Task: estimate the DD-PBE0 on HSE06 geometries result for the Sc_Al–Ti_Al center in wurtzite AlN in P63mc (charge 0, spin 1/2, about Cs symmetry, nucleus: Ti with 4 N at 1.96 to 2.04 Å, part of the defect and with the most spin) (remark: transition-metal guests' couplings missed their lab check; the orbital term is left out, and may be large).
Answer: A_dip(⁴⁷Ti) (A∥ = A_iso + 2A_dip) 13.3 MHz